Computed values

| Compound | Space group | Method | Result |
|---|---|---|---|
| YCe2Cs3S6 | No. 12 | r2SCAN+rVV10 | magnetic moment 0.17 μB per atom |
| Pd2NiHf | No. 123 | r²SCAN | nearest neighbours (Hf–Ni) 2.75 Å; nearest neighbours (Pd–Pd) 2.75 Å |
| Tl2SrTe2 | R-3m | HSE | calculated least direct gap 1.97 eV; calculated band gap with spin-orbit coupling 1.28 eV; calculated least direct gap with spin-orbit coupling 1.41 eV |
| BiInPd | No. 216 | r²SCAN | unscreened plasma energy of free electrons 6.02 eV; lowest plasmon 11.82 eV; plasmonic quality −ε1/ε2 at 633 nm 0.49; sunlight absorbed by an opaque piece 33 %; daylight through a 10 nm film 22 %; mean interband ε2 from 800 to 2500 nm 32 |
| ErBr3 (erbium bromide) | No. 12 | r2SCAN+rVV10 | nearest neighbours (Er–Br) 2.76 Å |
| ZnLa | No. 62 | r²SCAN | quadrupole coupling size (Zn) 12.6 MHz; highest NQR line (Zn) 3.77 MHz |
| GaZn2AuBa | No. 107 | r²SCAN | elastic constant (C11) 106 GPa; elastic constant (C12) 20.9 GPa; elastic constant (C13) 50.6 GPa; elastic constant (C33) 80.3 GPa; elastic constant (C44) 26.1 GPa; elastic constant (C66) 2.3 GPa |
| CaTl2Cs2Cl6 | No. 12 | HSE | calculated band gap 4.80 eV |